First-principles data

Task: estimate the r2SCAN result for Pb substituting for V in scheelite-type LuVO4 (I41/a) (1 in 4).
Answer: a 5.083 Å, lattice parameter c 10.98 Å, mean distance between the dopant and its 4 nearest neighbours 2.046 Å and change in average atomic volume 4.538 %

Task: estimate the r2SCAN result for the Cu_Ni defect in cubic Co₅NiS₈ (F-43m) (1 of 4 replaced).
Answer: electronic density of states near the Fermi level (within about 0.4 eV) 0.572 states/eV per atom

Q: What does HSE06 give for the neutral Vac_F defect in cubic Cs₂F₆NaW (Fm-3m) (supercell of 30 atoms) (remark: doubtful: the average over energy may be far from the value at the Fermi level itself, and can even change the other way)?
A: The electronic density of states near the Fermi level (within about 0.4 eV) is 0.304 states/eV per atom.

Q: What does r2SCAN give for tetragonal C₂NbTa (001) (I4₁/amd) (t_film = 6.7 Å)?
A: The mean nearest-neighbour distance is 2.163 Å, the slab thickness between the outermost nuclei is 4.680 Å and the minimum nearest-neighbour distance is 2.070 Å.

Q: What does PBEsol give for the Hf_Y defect in rhombohedral IrO₁₂Y₆ (R-3) (1 of 12 replaced)?
A: The calculated largest spacing between adjacent energy levels near the Fermi level is 2.412 eV and the calculated energy gap between occupied and unoccupied states is 0.000 eV.

Q: What does PBEsol give for the neutral Vac_O defect (site 4 of 4) in monoclinic NbO₈Sc₂Ta (P2) (relative to the pure elements, supercell of 24 atoms)?
A: The E_f is 6.74 eV.

Task: estimate the PBEsol+DMFT result for tetragonal IrNiSi (P4/nmm).
Answer: maximum dynamically screened moment of a d shell in the paramagnetic state 0.090 μB, largest unscreened (instantaneous) d-shell local moment 0.985 μB and mass enhancement m*/m 1.147

Task: estimate the LDA result for the Sc_Ta defect in cubic Laves phase Cr₂Ta (1 of 8 replaced).
Answer: electronic density of states near the Fermi level (within about 0.4 eV) 0.937 states/eV per atom

Task: estimate the r2SCAN result for orthorhombic CdMg₂S₃ (010) (Fdd2) (t_film = 6.0 Å).
Answer: electron affinity (EA) 3.20 eV

Task: estimate the LDA result for the neutral S_Si defect in a sheet of silicon monosulfide (SiS) (supercell size: 48 atoms, chemical potential limit: Si-rich) (remark: doubtful: it includes the strain energy of another functional's geometry).
Answer: E_f 3.20 eV

Q: What does r2SCAN give for the neutral Vac_Pb defect in hexagonal AsPbRb (P6₃mc) (supercell of 24 atoms)?
A: The total spin moment per cell is 1.997 μB and the maximum atom-resolved spin moment is 0.391 μB.

Task: estimate the HSE06 result for tetragonal AgC₂Rb (110) (P4/mmm) (t_film = 9.5 Å).
Answer: calculated smallest valence-to-conduction band gap at the same k-point 3.630 eV